VW4Cr3 in P4/mmm; DFT (r2SCAN); ⟨ε2^inter⟩ (800–2500 nm) 43